compound & system & method & remark & result \\
\hline
amorphous indium gallium oxide with an atomic In:Ga ratio of 1:2 & O atom (bonded to 2 In and 1 Ga at 1.84 to 2.17 Å), defect-free, quenched sample 5 & DFT (r2SCAN) & such values missed their lab check; a learned potential made the glass & electric quadrupole coupling constant C_Q of the O-17 nucleus 5.06 MHz; asymmetry parameter η of the electric field gradient tensor 0.53 \\
amorphous indium gallium oxide with an atomic In:Ga ratio of 3:1 & O atom (bonded to 2 In and 1 Ga at 1.81 to 2.13 Å), defect-free, quenched sample 7 & HSE06 on r²SCAN geometries & such values missed their lab check; a learned potential made the glass & electric quadrupole coupling constant C_Q of the O-17 nucleus 5.19 MHz \\
amorphous InGaZnO4 of low density (5.24 g/cm³) & O atom (neighbours Ga at 1.94 Å (which has 3 O), Zn at 1.95 Å (4 O), In at 2.04 Å (5 O); 2.61 Å from the defect) at an O vacancy with one H 2.1 Å away (charge -1; as H on metal; the missing O was bonded to 2 Ga and 1 Zn; the metals nearest to the vacant site are Ga at 1.4 Å, Ga at 1.4 Å, Zn at 1.9 Å, Ga at 3.8 Å and In at 3.8 Å) & LAK on r²SCAN geometries & such values missed their lab check; a learned potential made the glass; metals trap two of the electrons, and in HSE06 such forms are almost never as stable as charge +1 & electric quadrupole coupling constant C_Q of the O-17 nucleus 4.88 MHz; asymmetry parameter η of the electric field gradient tensor 0.56 \\
amorphous In-Ga-Zn oxide (In:Ga:Zn = 1:3:2) & O atom (of a hydroxyl; neighbours Ga at 1.88 Å (which has 5 O), In at 2.59 Å (6 O); H at 0.968 Å; 0.97 Å from the defect) at interstitial H (charge +1; as a hydroxyl; nearest metals Ga at 2.4 Å, Zn at 2.6 Å, In at 3.0 Å, Ga at 3.1 Å and Zn at 3.3 Å) & HSE06 on r²SCAN geometries & such values missed their lab check; a learned potential made the glass; the sign means little, as η is near 1 & electric quadrupole coupling constant C_Q of the O-17 nucleus 7.46 MHz; asymmetry parameter η of the electric field gradient tensor 0.85 \\
amorphous indium zinc oxide with an atomic In:Zn ratio of 2:1 & O atom (bonded to 3 In and 1 Zn at 2.10 to 2.23 Å), defect-free, quenched sample 3 & DFT (r2SCAN) & such values missed their lab check; a learned potential made the glass & electric quadrupole coupling constant C_Q of the O-17 nucleus -2.15 MHz; asymmetry parameter η of the electric field gradient tensor 0.47 \\
amorphous In-Ga-Zn oxide (In:Ga:Zn = 2:3:1) & O atom (bonded to 1 In, 1 Ga and 1 Zn at 1.84 to 2.19 Å), defect-free, quenched sample 8 & DFT (r2SCAN) & such values missed their lab check; a learned potential made the glass & electric quadrupole coupling constant C_Q of the O-17 nucleus 4.00 MHz; asymmetry parameter η of the electric field gradient tensor 0.63 \\
amorphous multicomponent oxide with In, Ga and Zn cations in a mole ratio of 3:1:1 & O atom (bonded to 1 In and 2 Ga; 2.95 Å from the defect) at an O vacancy (charge 0; the missing O was bonded to 2 In and 1 Ga; nearest metals In at 1.4 Å, Ga at 1.8 Å, In at 2.9 Å, In at 3.3 Å and Zn at 3.5 Å) & LAK on r²SCAN geometries & such values missed their lab check; a learned potential made the glass; includes a lasting rearrangement of the glass; the sign means little, as η is near 1 & electric quadrupole coupling constant C_Q of the O-17 nucleus -2.72 MHz \\
amorphous In-Ga-Zn oxide (In:Ga:Zn = 1:3:6) & O atom (bonded to 1 Ga and 3 Zn at 1.88 to 2.10 Å), defect-free, quenched sample 7 & DFT (r2SCAN) & such values missed their lab check; a learned potential made the glass; the sign means little, as η is near 1 & electric quadrupole coupling constant C_Q of the O-17 nucleus -1.85 MHz; asymmetry parameter η of the electric field gradient tensor 0.94 \\